Calculated properties

crystal; case; theory; remark; 1D anharmonic fundamental frequency along this mode [cm-1]; ν_anh(0→2) [cm-1]; anharmonic fundamental ν_01 after H → D isotopic substitution [cm-1]; anharmonic isotopic frequency ratio ν_H/ν_D; relative anharmonic shift from the harmonic wavenumber [%]
ZnTe (zinc telluride); H_{i} center, charge +1, C3v symmetry, local vibrational mode: the highest of 2, mainly a stretch of Te-H; r²SCAN; the neighbours' giving way would lower it by roughly 1%; 1876; 3712; 1342; 1.398; -3.3
anatase (titanium dioxide); H_{i}–Mg_{Ti}, charge -1, C1 but nearly Cs symmetry, local vibrational mode: the highest of 2, mainly a stretch of O-H; r²SCAN; -; 3442; 6701; 2538; 1.356; -4.9